{"formula": "La2YNbO7", "sg": "Ama2", "xc": "MACE-MPA-0 (machine-learned potential)", "formation energy [eV/atom]": -3.45}
{"formula": "AlAs", "sg": "No. 166", "case": "lattice parameters set to AlSb values", "xc": "PBE", "elastic constant C44 [GPa]": -4.49}
{"formula": "HgCdBr₂I₂", "sg": "No. 25", "xc": "LDA", "volume [Å³/atom]": 33.3}
{"formula": "NiIrRu₂Si₈", "sg": "No. 160", "case": "under 20 GPa", "xc": "r²SCAN+SOC", "theoretical band gap [eV]": 0.00}